the reaction GeCl4(NH3)(g) → GeCl3(NH3)(g) + Cl(g) was studied in CCSD(T)//ωB97X-D3(BJ) (remark: not checked against measurements), where its BDE(0 K) equals 3.45 eV.
the gas-phase dissociation PtHMe(cod) → PtMe(cod) + H (cod: 1,5-cyclooctadiene) was studied in ωB97M-V//ωB97X-D3(BJ) (remark: not checked against measurements), where its BDE(0 K) equals 3.49 eV.
the gas-phase dissociation Mg(EtCp)F → Mg(EtCp) + F was studied in PBE0-D3(BJ)//ωB97X-D3(BJ) (remark: not checked against measurements), where its BDE(0 K) equals 5.87 eV.
the gas-phase dissociation CoBr(CO)3 → Co(CO)3 + Br was studied in CCSD(T)//ωB97X-D3(BJ) (remark: not checked against measurements; some of this molecule's thresholds have a large triples correction; a ground state's spin is unsure; spin-contaminated), where its BDE(0 K) equals 2.97 eV.
the gas-phase dissociation ZrH(vinyl)3 → Zr(vinyl)3 + H was studied in CCSD(T)//ωB97X-D3(BJ) (remark: not checked against measurements), where its BDE(0 K) equals 3.01 eV.
the gas-phase dissociation MnCp(CO)(PF3) → MnCp(PF3) + CO was studied in r²SCAN-D4//ωB97X-D3(BJ) (remark: not checked against measurements; a ground state's spin is unsure), where its BDE(0 K) equals 1.79 eV.
the gas-phase dissociation Mn(OH)(Me-amd) → Mn(Me-amd) + OH (Me-amd: N,N'-dimethylacetamidinato) was studied in r²SCAN-D4//ωB97X-D3(BJ) (remark: not checked against measurements), where its BDE(0 K) equals 4.31 eV.
Within ωB97M-V//ωB97X-D3(BJ), the gas-phase dissociation YCl3(NMe3) → YCl2(NMe3) + Cl (remark: not checked against measurements) is found to have a BDE(0 K) of 5.83 eV.
the gas-phase dissociation Sc(NEtMe)2(OH) → Sc(NEtMe)2 + OH was studied in PBE0-D3(BJ)//ωB97X-D3(BJ) (remark: not checked against measurements), where its BDE(0 K) equals 5.35 eV.
the reaction SnF4(CO)(g) → SnF3(CO)(g) + F(g) was studied in CCSD(T)//ωB97X-D3(BJ) (remark: not checked against measurements), where its BDE(0 K) equals 4.81 eV.
Within ωB97M-V//ωB97X-D3(BJ), the gas-phase dissociation FeCpMe(CO)2 → FeMe(CO)2 + Cp (remark: not checked against measurements; the double hybrid and the other functionals disagree; a ground state's spin is unsure) is found to have a BDE(0 K) of 3.44 eV.
Within PBE0-D3(BJ)//ωB97X-D3(BJ), the gas-phase dissociation As(SMe)3 → As(SMe)2 + SMe (remark: not checked against measurements) is found to have a BDE(0 K) of 2.45 eV.
Within CCSD(T)//ωB97X-D3(BJ), the gas-phase dissociation MnMe(CO)3 → MnMe(CO)2 + CO (remark: not checked against measurements; some of this molecule's thresholds have a large triples correction; a ground state's spin is unsure) is found to have a BDE(0 K) of 1.26 eV.
Within r²SCAN-D4//ωB97X-D3(BJ), the gas-phase dissociation SbCl2(OSiMe3) → SbCl(OSiMe3) + Cl (remark: not checked against measurements) is found to have a BDE(0 K) of 3.55 eV.
the gas-phase dissociation FeCp(OH) → Fe(OH) + Cp was studied in CCSD(T)//ωB97X-D3(BJ) (remark: not checked against measurements; a ground state's spin is unsure), where its BDE(0 K) equals 3.82 eV.
the gas-phase dissociation Co(CO)2(NO)(PMe3) → Co(CO)2(PMe3) + NO was studied in B2GP-PLYP-D3(BJ)//ωB97X-D3(BJ) (remark: not checked against measurements; spin-contaminated), where its BDE(0 K) equals 2.18 eV.